First-principles data

PBEsol run on CdHg₃Te₄ (Amm2), +1.8% shear strain between [001] and [100] finished: energy relative to the unstrained structure = 0.633 meV per atom, shearing stress (τ) = 0.347 GPa
SevenNet-0 (machine-learned potential) run on In₃Ga₂P₄As (Imm2), -0.5% biaxial strain in the (001) plane finished: energy relative to the unstrained structure = 0.345 meV per atom, average in-plane stress (tensile positive) = -0.452 GPa
PBEsol run on Mg2GeO4 (Fd-3m), +3% uniaxial strain along [001], other dimensions held finished: energy relative to the unstrained structure = 7.031 meV per atom, uniaxial stress (tension positive) = 7.701 GPa
LDA run on sphalerite-type CdTe, +2.25% shear strain between [110] and [001] finished: energy relative to the unstrained structure = 1.145 meV per atom, shearing stress (τ) = 0.500 GPa
LAK run on MgTe (Fm-3m), +3% biaxial strain in the (111) plane finished: energy relative to the unstrained structure = 15.37 meV per atom, average in-plane stress (tensile positive) = 2.862 GPa
PBEsol run on NaLuS2 (R-3m), -3% biaxial strain in the (0001) plane finished: energy relative to the unstrained structure = 16.12 meV per atom, average in-plane stress (tensile positive) = -4.237 GPa
PET-OMat-S (machine-learned potential) run on Ga₃AlPAs₃ (Pmm2), -0.75% uniaxial strain along [010] finished: energy relative to the unstrained structure = 0.417 meV per atom, uniaxial stress (tension positive) = -0.796 GPa
r²SCAN+SOC run on Rb2BiSbO4 (C2), +1.5% uniaxial strain along [100] finished: energy relative to the unstrained structure = 0.484 meV per atom, uniaxial stress (tension positive) = 0.489 GPa
r2SCAN run on Ga₄AlP₃As₂ (R3m), -1.5% biaxial strain in the (10-10) plane finished: energy relative to the unstrained structure = 5.396 meV per atom, average in-plane stress (tensile positive) = -2.759 GPa
SevenNet-0 (machine-learned potential) run on Rb2Ca2SbBi (P4mm), +1.5% uniaxial strain along [100] finished: energy relative to the unstrained structure = 0.513 meV per atom, uniaxial stress (tension positive) = 0.256 GPa
PET-MAD-S 1.6 (machine-learned potential) run on Li₂PbGeS₃Se (Cm), +2% biaxial strain in the (010) plane, other dimensions held finished: energy relative to the unstrained structure = 4.243 meV per atom, average in-plane stress (tensile positive) = 1.410 GPa
PBEsol run on AuInS₂ (R3̄m), +2% uniaxial strain along [0001], other dimensions held finished: energy relative to the unstrained structure = 6.857 meV per atom, uniaxial stress (tension positive) = 4.710 GPa
r²SCAN+D3(BJ)-ATM+SOC run on In5P4Sb (Imm2), -1.2% biaxial strain in the (100) plane finished: energy relative to the unstrained structure = 3.103 meV per atom, average in-plane stress (tensile positive) = -1.537 GPa
LDA run on SiGeCl₄ (Pmn2₁), +2% biaxial strain in the (100) plane finished: energy relative to the unstrained structure = 1.522 meV per atom, average in-plane stress (tensile positive) = 0.442 GPa
r²SCAN+rVV10 run on BaCu₂GeSe₄ (I222), +0.75% biaxial strain in the (001) plane finished: energy relative to the unstrained structure = 0.694 meV per atom, average in-plane stress (tensile positive) = 0.585 GPa
PBEsol run on In₂GaAlP₄ (Pm), -3% uniaxial strain along [010], other dimensions held finished: energy relative to the unstrained structure = 8.842 meV per atom, uniaxial stress (tension positive) = -4.238 GPa
PBEsol run on Ti₂Pd₂GeSi (R3m), +1.2% biaxial strain in the (0001) plane finished: energy relative to the unstrained structure = 4.203 meV per atom, average in-plane stress (tensile positive) = 3.321 GPa
PBEsol run on Bi₂GeO₅ (Cmc2₁), +1.5% biaxial strain in the (100) plane, other dimensions held finished: energy relative to the unstrained structure = 2.876 meV per atom, average in-plane stress (tensile positive) = 2.035 GPa
PBEsol run on GaAlAsSb (P3m1), -3.6% biaxial strain in the (0001) plane finished: energy relative to the unstrained structure = 32.38 meV per atom, average in-plane stress (tensile positive) = -5.743 GPa
rVV10 run on NiO2F2 (P-1), +1.2% uniaxial strain along [010] finished: energy relative to the unstrained structure = 0.369 meV per atom, uniaxial stress (tension positive) = 0.836 GPa
revTPSS run on TiRuFeGe (F-43m), +1.5% uniaxial strain along [001] finished: energy relative to the unstrained structure = 1.609 meV per atom, uniaxial stress (tension positive) = 4.846 GPa
SevenNet-l3i5 (machine-learned potential) run on LaSc₄ (I4/mmm), -1.2% uniaxial strain along [001] finished: energy relative to the unstrained structure = 0.499 meV per atom, uniaxial stress (tension positive) = -0.495 GPa
Stillinger-Weber (force field) run on ZnS (P6₃mc), +3% biaxial strain in the (0001) plane finished: energy relative to the unstrained structure = 10.61 meV per atom, average in-plane stress (tensile positive) = 3.071 GPa
PET-OMat-S (machine-learned potential) run on MgHgZn₂Se₄ (P4̄m2), -4.5% biaxial strain in the (001) plane finished: energy relative to the unstrained structure = 20.01 meV per atom, average in-plane stress (tensile positive) = -2.809 GPa
PBEsol run on GaAl2PAs2 (P3m1), +2.4% biaxial strain in the (0001) plane, other dimensions held finished: energy relative to the unstrained structure = 13.80 meV per atom, average in-plane stress (tensile positive) = 4.092 GPa
PBEsol run on Ba2HFI2 (P-4m2), +0.8% uniaxial strain along [110] finished: energy relative to the unstrained structure = 0.275 meV per atom, uniaxial stress (tension positive) = 0.398 GPa
MACE-MPA-0 (machine-learned potential) run on TaB (Cmcm), -0.8% biaxial strain in the (001) plane finished: energy relative to the unstrained structure = 3.094 meV per atom, average in-plane stress (tensile positive) = -5.540 GPa
LDA run on Na₂HgSiS₄ (I4̄2m), -4.5% uniaxial strain along [110] finished: energy relative to the unstrained structure = 10.21 meV per atom, uniaxial stress (tension positive) = -3.018 GPa
SevenNet-l3i5 (machine-learned potential) run on Tl₃TeBr (C2/m), +3% biaxial strain in the (100) plane finished: energy relative to the unstrained structure = 1.680 meV per atom, average in-plane stress (tensile positive) = 0.187 GPa
SevenNet-0 (machine-learned potential) run on LaLu₃O₆ (Pmn2₁), +2% biaxial strain in the (100) plane, other dimensions held finished: energy relative to the unstrained structure = 9.429 meV per atom, average in-plane stress (tensile positive) = 5.630 GPa
r2SCAN run on Ga2AlP3 (P3m1), +2% biaxial strain in the (0001) plane finished: energy relative to the unstrained structure = 9.803 meV per atom, average in-plane stress (tensile positive) = 3.853 GPa
r²SCAN+rVV10 run on SnGe₃S₄ (Pm), +2.4% biaxial strain in the (001) plane finished: energy relative to the unstrained structure = 6.856 meV per atom, average in-plane stress (tensile positive) = 1.968 GPa